Computed values

Compound  Space group  Functional  m_e* (19° from [001]) [m₀]  Effective electron mass m*_e (⊥ to that direction) [m₀]
Cd3NaCsO4  Cm, #8  r²SCAN  0.33  0.25